First-principles data

Q: What does MS0 give for Al<sub>2</sub>Ga<sub>6</sub>PNAs<sub>6</sub> [Amm2, orthorhombic] (remark: doubtful: it includes the strain energy of another functional's geometry)?
A: The alloy formation enthalpy from the Pmm2 parent compounds Ga<sub>3</sub>AlPAs<sub>3</sub> and Ga<sub>3</sub>AlNAs<sub>3</sub> is -1.891 meV per atom.

Q: What does HSE give for PbGeI4 [C2/m]?
A: The calculated E<sub>g</sub> is 2.74 eV.

Task: estimate the r²SCAN result for iron incorporated on the aluminum sublattice (Fe<sub>Al</sub>) (site 2 of 3) in Al<sub>5</sub>W [P6<sub>3</sub>22, hexagonal] (sublattice concentration 1/40) (remark: doubtful).
Answer: ΔE<sub>sub</sub> 0.65 eV

Task: estimate the mTASK result for the (001) surface of MgS2 [Pa-3] (9.1 Å film).
Answer: calculated lowest direct band-gap energy E<sub>dir</sub> 3.769 eV

Q: What does r2SCAN+SOC give for a neutral calcium vacancy defect (Vac<sub>Ca</sub>) (8-fold site) in PtCa<sub>2</sub>Ge<sub>2</sub> [C2/m, monoclinic] (supercell of 30 atoms)?
A: The average DOS within approximately ±0.4 eV of the Fermi level is 0.445 states/eV per atom.

Task: estimate the GGA-PBEsol result for the CuNi<sub>2</sub>Mn(100) surface [I4/mmm, tetragonal] (d<sub>slab</sub> = 7.2 Å).
Answer: electron work function 4.66 eV

Task: estimate the HSE result for the RhKRb<sub>2</sub>Cl<sub>6</sub>(10-10) surface [P-3m1, trigonal] (d<sub>slab</sub> = 12.1 Å).
Answer: ionization potential 6.43 eV

Task: estimate the rev-vdW-DF2 result for the ordered Sc<sub>2</sub>S<sub>2.5</sub>Se<sub>0.5</sub>(010) surface [C2/m, monoclinic] (d<sub>slab</sub> = 7.4 Å) (remark: doubtful: it includes the strain energy of another functional's geometry).
Answer: surface energy 0.79 J m⁻²